{"compound": "CaTaN2", "space_group": "R-3m", "method": "DFT (PBEsol)", "modulus of elasticity in shear [GPa]": 157, "Young's modulus (Y) [GPa]": 379}
{"compound": "Zr3Cu4Ge4", "space_group": "Immm", "method": "DFT (PBEsol)", "modulus of elasticity in shear [GPa]": 76, "Young's modulus (Y) [GPa]": 194}
{"compound": "RbHgBi", "space_group": "P6_3/mmc", "method": "r2SCAN+rVV10", "modulus of elasticity in shear [GPa]": 12, "Young's modulus (Y) [GPa]": 30}
{"compound": "Zr2Cu7", "space_group": "C2/m", "method": "r2SCAN meta-GGA", "modulus of elasticity in shear [GPa]": 52, "Young's modulus (Y) [GPa]": 141}
{"compound": "TiV3O9", "space_group": "C2/m", "method": "r2SCAN+U", "modulus of elasticity in shear [GPa]": 54, "Young's modulus (Y) [GPa]": 142}
{"compound": "V4O5(PO4)2", "space_group": "P1", "method": "r2SCAN+U", "modulus of elasticity in shear [GPa]": 74, "Young's modulus (Y) [GPa]": 182}
{"compound": "ordered In0.5Ga0.5As0.5P0.5", "space_group": "R3m", "method": "r2SCAN meta-GGA", "modulus of elasticity in shear [GPa]": 39, "Young's modulus (Y) [GPa]": 99}
{"compound": "V3P", "space_group": "P42/n", "method": "r2SCAN meta-GGA", "modulus of elasticity in shear [GPa]": 99, "Young's modulus (Y) [GPa]": 257}